Computed values

r²SCAN+U predicts that BaYCrO4 in No. 62 has an elastic tensor component C11 of 243 GPa, an elastic tensor component C12 of 76.3 GPa, an elastic tensor component C13 of 89.7 GPa, an elastic tensor component C22 of 310 GPa, an elastic tensor component C23 of 80.7 GPa and an elastic tensor component C33 of 247 GPa. r2SCAN predicts that Ca3Rh4Si4 in I-43m has an elastic tensor component C11 of 203 GPa, an elastic tensor component C12 of 82.3 GPa and an elastic tensor component C44 of 46.4 GPa. r2SCAN gives Zr5Sn3Ge in No. 193 an elastic tensor component C11 of 227 GPa, an elastic tensor component C12 of 72.5 GPa, an elastic tensor component C13 of 59.8 GPa, an elastic tensor component C33 of 212 GPa and an elastic tensor component C44 of 75.8 GPa. r²SCAN+rVV10 gives C24H20FeN10O2 in No. 2 an elastic tensor component C24 of 1.5 GPa, an elastic tensor component C25 of 0.9 GPa, an elastic tensor component C26 of -11.5 GPa, an elastic tensor component C34 of 13.0 GPa, an elastic tensor component C35 of -6.2 GPa and an elastic tensor component C36 of -11.9 GPa. r2SCAN gives ThB2O5 in C2/c an elastic tensor component C46 of -4.1 GPa. r²SCAN+rVV10 gives HgCdTe2 in Cm an elastic tensor component C46 of 4.6 GPa. r2SCAN predicts that LaIr3Si2 in No. 74 has an elastic tensor component C44 of 135 GPa, an elastic tensor component C55 of 90.0 GPa and an elastic tensor component C66 of 86.0 GPa. r2SCAN predicts that ErHP4O12 in P21/c has an elastic tensor component C11 of 115 GPa, an elastic tensor component C12 of 12.3 GPa, an elastic tensor component C13 of 25.2 GPa, an elastic tensor component C22 of 78.8 GPa, an elastic tensor component C23 of 15.2 GPa and an elastic tensor component C33 of 71.1 GPa. r²SCAN+U gives FeSeO4 in No. 63 an elastic tensor component C44 of 46.5 GPa, an elastic tensor component C55 of 45.1 GPa and an elastic tensor component C66 of 31.9 GPa. r2SCAN predicts that Mn4ZnInC2 in No. 187 has an elastic tensor component C11 of 280 GPa, an elastic tensor component C12 of 80.9 GPa, an elastic tensor component C13 of 71.5 GPa, an elastic tensor component C33 of 254 GPa and an elastic tensor component C44 of 89.4 GPa. r2SCAN gives TiNiIrAl in No. 216 an elastic tensor component C11 of 276 GPa, an elastic tensor component C12 of 179 GPa and an elastic tensor component C44 of 133 GPa. r²SCAN+rVV10 predicts that AgBiP2S6 in No. 2 has an elastic tensor component C24 of 7.0 GPa, an elastic tensor component C25 of 0.5 GPa, an elastic tensor component C26 of 4.2 GPa, an elastic tensor component C34 of 10.4 GPa, an elastic tensor component C35 of -5.1 GPa and an elastic tensor component C36 of 2.4 GPa. r2SCAN gives Na2AuAs in No. 63 an elastic tensor component C44 of 30.9 GPa, an elastic tensor component C55 of 8.1 GPa and an elastic tensor component C66 of 13.8 GPa. r2SCAN gives Pu2O2S in No. 164 an elastic tensor component C11 of 162 GPa, an elastic tensor component C12 of 84.3 GPa, an elastic tensor component C13 of 67.5 GPa, an elastic tensor component C33 of 174 GPa, an elastic tensor component C44 of 69.0 GPa and an elastic tensor component C14 of -4.4 GPa. r2SCAN gives La4FeZn in No. 15 an elastic tensor component C46 of 0.9 GPa. r2SCAN gives HfZrAl4 in F-43m an elastic tensor component C11 of 276 GPa, an elastic tensor component C12 of 49.5 GPa and an elastic tensor component C44 of 101 GPa.